Simulation summary

crystal, space group, system, theory, remark, result
Ba2CuTeO6, I4/mmm, "neutral H interstitial, 30-atom cell", DFT (r2SCAN), -, density of electronic states g(E) within roughly 0.4 eV on either side of the Fermi level 0.138 states/eV per atom; DOS spin polarization near E_F -48.21 %; total spin moment m_s of the cell 1.543 μB; maximum local spin moment 0.558 μB
Ti2CF2, P-3m1, "neutral C vacancy, 35-atom cell", r²SCAN+D3(BJ), -, density of electronic states g(E) within roughly 0.4 eV on either side of the Fermi level 0.434 states/eV per atom
Sr2TaNbO6, P4/mmm, "neutral Ta interstitial, 30-atom cell", AM05, -, density of electronic states g(E) within roughly 0.4 eV on either side of the Fermi level 0.281 states/eV per atom
Co12NiPd3, P-6m2, -, DFT (r2SCAN), -, density of electronic states g(E) within roughly 0.4 eV on either side of the Fermi level 0.764 states/eV per atom; DOS spin polarization near E_F -66.73 %; maximum local spin moment 1.890 μB
HfPdZn2, F-43m, -, DFT (PBEsol), -, density of electronic states g(E) within roughly 0.4 eV on either side of the Fermi level 0.402 states/eV per atom
Co13Ni3, Amm2, "neutral Co vacancy (site 6 of 7), 32-atom cell", DFT (PBEsol), -, density of electronic states g(E) within roughly 0.4 eV on either side of the Fermi level 1.000 states/eV per atom; DOS spin polarization near E_F -57.49 %; total spin moment m_s of the cell 44.56 μB; maximum local spin moment 1.703 μB
Cr2Ti2NbN5, I4mm, -, DFT (r2SCAN), not the ground state, density of electronic states g(E) within roughly 0.4 eV on either side of the Fermi level 0.341 states/eV per atom; DOS spin polarization near E_F -2.32 %; maximum local spin moment 2.537 μB
MnIr3, P-6m2, "copper-for-manganese substitution, 1/9 substitution", hybrid DFT (HSE06), -, density of electronic states g(E) within roughly 0.4 eV on either side of the Fermi level 0.714 states/eV per atom
Ca9In4N, P-1, -, N12, -, density of electronic states g(E) within roughly 0.4 eV on either side of the Fermi level 0.700 states/eV per atom
Zr3Pt2PdZn3, P31m, -, WC, -, density of electronic states g(E) within roughly 0.4 eV on either side of the Fermi level 0.643 states/eV per atom
As3S2, C2/m, -, MS-B86bl, -, density of electronic states g(E) within roughly 0.4 eV on either side of the Fermi level 0.367 states/eV per atom
Y5CS5, P-1, "neutral carbon self-interstitial, periodic cell with 33 atoms", r²SCAN-L, -, density of electronic states g(E) within roughly 0.4 eV on either side of the Fermi level 0.150 states/eV per atom